r²SCAN predicts that La2Mn2C3 in C2/m has a site-averaged Mn spin moment (incl. induced contributions) of 1.65 μ_B.
r²SCAN gives Mn2SiB2 in Cmmm a site-averaged Mn spin moment (incl. induced contributions) of 2.29 μ_B.
r2SCAN+U+rVV10 gives CrI2Cl in C2/m a site-averaged Cr spin moment (incl. induced contributions) of 3 μ_B.
r²SCAN predicts that InRuO4 in P21/c has a site-averaged Ru spin moment (incl. induced contributions) of 2.69 μ_B.
r2SCAN+U+rVV10 predicts that nickelous bromide in R-3m has a site-averaged Ni spin moment (incl. induced contributions) of 2 μ_B.
r²SCAN gives rock-salt VN in Fm-3m a site-averaged V spin moment (incl. induced contributions) of 1.26 μ_B.
r2SCAN+U predicts that LiCrW2O8 in C2/c has a site-averaged Cr spin moment (incl. induced contributions) of 3 μ_B.
r²SCAN predicts that copper(II) aluminate spinel has a site-averaged Cu spin moment (incl. induced contributions) of 0.99 μ_B.